Computed values

According to hybrid DFT (HSE06), TlGe3SbTe5 in Cm has a calculated bandgap energy of 0.60 eV. According to hybrid DFT (HSE06), Ca7Sn16IrO32 in P1, triclinic has a calculated bandgap energy of 2.66 eV. According to hybrid DFT (HSE06), Ag16Mg8InGa7F56 in C2/m has a calculated bandgap energy of 3.74 eV. At the hybrid DFT (HSE06) level, Li2Pt3Si in R-3m, rhombohedral shows a calculated bandgap energy of 0.00 eV. At the G0W0 with spin-orbit coupling level, CsBiHgTe3 in Cmcm, orthorhombic shows a calculated bandgap energy of 0.71 eV. According to DFT (r2SCAN), YIr3Ga2 in P6/mmm, hexagonal has a calculated bandgap energy of 0.00 eV. According to r2SCAN+D4, Ge2As2Te5 in P-3m1, trigonal has a calculated bandgap energy of 0.30 eV. According to DFT (r2SCAN), Sc4Fe3Ga16 in P4/mmm, tetragonal has a calculated bandgap energy of 0.00 eV. At the hybrid DFT (HSE06) level, luzonite-type InGa3P4 shows a calculated bandgap energy of 2.04 eV. At the hybrid DFT (HSE06) level, Ba2InSbTe5 in Pnma, orthorhombic shows a calculated bandgap energy of 1.68 eV. According to hybrid DFT (HSE06), GdAlF6 in Fm-3m, cubic has a calculated bandgap energy of 9.37 eV. According to an optimally tuned hybrid with spin-orbit coupling, ZnSnC8O8N12H20Cl4 in P-1, triclinic has a calculated bandgap energy of 6.21 eV. At the hybrid DFT (HSE06) level, Ag8MnGa7O16 in C2/m, monoclinic shows a calculated bandgap energy of 1.62 eV. According to DFT (r2SCAN), Sr4Nb4O11N in P4/m, tetragonal (spin-unpolarized) has a calculated bandgap energy of 0.00 eV. According to hybrid DFT (HSE06), SrGaAsO in Cmcm has a calculated bandgap energy of 1.02 eV. At the hybrid DFT (HSE06) level, Ti4SiN3 in P63/mmc, hexagonal shows a calculated bandgap energy of 0.00 eV.